Calculated properties

crystal & symmetry & system & theory & result \\
\hline
Tb$_{3}$Al$_{6}$C$_{6}$H$_{2}$ & R$\bar{3}$m & face: (1 1 6) & r²SCAN & share of the equilibrium shape on its main form of face 47 %; elongation of the equilibrium shape 1 \\
NbMoO$_{2}$(PO$_{4}$)$_{2}$ & P4 & - & r²SCAN & share of the equilibrium shape on its main form of face 69 %; elongation of the equilibrium shape 1; formation energy of a 5 nm particle -2.374 eV per atom \\